{"formula": "an isolated pair of neutral Mg and Cs atoms", "case": "lowest electronic state found, relative to the separate atoms", "xc": "scalar-relativistic ωB97M-V", "remark": "not checked against measurements", "interaction potential at an internuclear distance of 3 Å [eV]": 0.777, "interaction potential at an internuclear distance of 3.25 Å [eV]": 0.390, "interaction potential at an internuclear distance of 3.5 Å [eV]": 0.165, "interaction potential at an internuclear distance of 3.75 Å [eV]": 0.042}
{"formula": "single gas-phase pair of neutral Y and Tc atoms", "case": "lowest-lying state found, measured from the free-atom dissociation limit", "xc": "scalar-relativistic MP2", "remark": "not checked against measurements; less sure, as one determinant describes the pair poorly; far from CCSD(T), as second order isn't enough", "interaction potential at an internuclear distance of 1.8 Å [eV]": -3.186}
{"formula": "an isolated pair of neutral Rh and Pd atoms", "case": "lowest electronic state found, relative to the separate atoms", "xc": "scalar-relativistic PBE0", "remark": "not checked against measurements", "interaction potential at an internuclear distance of 1.4 Å [eV]": 30.85, "interaction potential at an internuclear distance of 1.5 Å [eV]": 18.90, "interaction potential at an internuclear distance of 1.6 Å [eV]": 11.17, "interaction potential at an internuclear distance of 1.8 Å [eV]": 2.939, "interaction potential at an internuclear distance of 2 Å [eV]": -0.061, "interaction potential at an internuclear distance of 2.2 Å [eV]": -0.872}
{"formula": "single gas-phase pair of neutral He and N atoms", "case": "lowest-lying state found, measured from the free-atom dissociation limit", "xc": "scalar-relativistic LDA", "remark": "not checked against measurements", "interaction potential at an internuclear distance of 1.2 Å [eV]": 2.746, "interaction potential at an internuclear distance of 1.3 Å [eV]": 2.653, "interaction potential at an internuclear distance of 1.4 Å [eV]": 1.896, "interaction potential at an internuclear distance of 1.5 Å [eV]": 1.289, "interaction potential at an internuclear distance of 1.6 Å [eV]": 0.862, "interaction potential at an internuclear distance of 1.8 Å [eV]": 0.362}
{"formula": "single gas-phase pair of neutral Ru and Ag atoms", "case": "lowest-lying state found, measured from the free-atom dissociation limit", "xc": "scalar-relativistic PBE0", "remark": "not checked against measurements", "interaction potential at an internuclear distance of 2.4 Å [eV]": -1.222}
{"formula": "single gas-phase pair of neutral Br and Hf atoms", "case": "lowest-lying state found, measured from the free-atom dissociation limit", "xc": "scalar-relativistic CCSD(T)", "remark": "not checked against measurements; lacks spin-orbit coupling, which matters here; less sure, as one determinant describes the pair poorly", "interaction potential at an internuclear distance of 2 Å [eV]": -1.774, "interaction potential at an internuclear distance of 2.2 Å [eV]": -3.803}
{"formula": "single gas-phase pair of neutral Mn and W atoms", "case": "lowest-lying state found, measured from the free-atom dissociation limit", "xc": "scalar-relativistic CCSD(T)", "remark": "not checked against measurements; lacks spin-orbit coupling, which matters here", "interaction potential at an internuclear distance of 1 Å [eV]": 121.7, "interaction potential at an internuclear distance of 1.1 Å [eV]": 70.09, "interaction potential at an internuclear distance of 1.2 Å [eV]": 39.55, "interaction potential at an internuclear distance of 1.3 Å [eV]": 21.39, "interaction potential at an internuclear distance of 1.4 Å [eV]": 11.10, "interaction potential at an internuclear distance of 1.6 Å [eV]": 2.592}
{"formula": "single gas-phase pair of neutral N and As atoms", "case": "lowest-lying state found, measured from the free-atom dissociation limit", "xc": "scalar-relativistic PBE0", "remark": "not checked against measurements", "interaction potential at an internuclear distance of 0.125 Å [eV]": 10918.2, "interaction potential at an internuclear distance of 0.15 Å [eV]": 7857.0, "interaction potential at an internuclear distance of 0.2 Å [eV]": 4477.3, "interaction potential at an internuclear distance of 0.25 Å [eV]": 2832.5, "interaction potential at an internuclear distance of 0.3 Å [eV]": 1929.2, "interaction potential at an internuclear distance of 0.35 Å [eV]": 1324.5}